## AlScInN3 [Imm2]
mBJ results
computed bandgap: 2.9 eV

## zinc-blende gallium bismuthide
PBE+D3(BJ) results
formation energy: 0.0 eV atom⁻¹

## MnRu$_2$Al [I4/mmm], constrained to the MnFe$_2$Al lattice
PBEsol results
mean nearest-neighbour (NN) spacing: 2.423 angstrom
mean distance between the ruthenium site and the 8 closest atoms: 2.423 angstrom

## Cs2AuMnCl6 [P-3m1], at 2 GPa
PBE results
lattice parameter along the a axis: 7.102 angstrom
c: 6.180 angstrom
crystal density: 4.493 g/cm3
mean nearest-neighbour (NN) spacing: 2.710 angstrom
minimum first-shell coordination distance d$_{min}$ of Au: 2.654 angstrom
maximum first-shell Au–neighbour separation r$_{max}$: 2.654 angstrom